tetragonal BaMgAu2In (No. 119) by r2SCAN → interband contribution to ε2 at 3 eV 7.7, interband contribution to ε2 at 5 eV 5.8
trigonal RbAg3Cd(CN)6 (No. 149) by r2SCAN → electron density-of-states effective mass 0.82 m_e, NC (300 K) 1.8e+19 cm^-3, splitting between the lowest and second-lowest conduction bands 1.13 eV, hole effective mass mh* 2.0 m_e, mdh* 3.0 m_e, effective density of states for holes at room temperature 1.3e+20 cm^-3
trigonal Sn2Se3 (tin sesquiselenide) (No. 164) by HSE06 → calculated E_gap 0.00 eV
CaMg3Al2 (C2/m) by r2SCAN → g(EF) 0.39 per eV per atom
monoclinic Sr2ZnBr6 (No. 14) by r²SCAN+rVV10 → minimum Zn–Br interatomic distance 2.53 angstrom, minimum Sr–Br interatomic distance 3.06 angstrom
orthorhombic PaPuS3 (No. 62) by r2SCAN → DOS at the Fermi level (SOC included) 0.74 per eV per atom
rhombohedral Zr3TaRu4 (No. 166) by r2SCAN → number of electrons in occupied 4d states per Zr atom 2.9, EF-referenced center of mass of the occupied Zr 4d partial DOS -3.30 eV, number of electrons in occupied 5d states per Ta atom 3.7, EF-referenced center of mass of the occupied Ta 5d partial DOS -3.47 eV, number of electrons in occupied 4d states per Ru atom 7.4, EF-referenced center of mass of the occupied Ru 4d partial DOS -3.22 eV
rhombohedral BaBi2O4 (No. 166) by r²SCAN+rVV10 → electron density-of-states effective mass 5.0 m_e, NC (300 K) 2.8e+20 cm^-3, splitting between the lowest and second-lowest conduction bands 0.93 eV, hole effective mass mh* 1.5 m_e, mdh* 5.9 m_e, effective density of states for holes at room temperature 3.6e+20 cm^-3